Computed values

monoclinic GeSn$_{2}$N$_{4}$ (space group Pm) was studied in PET-OMat-S (machine-learned potential), where its volume equals 15 Å³ per atom.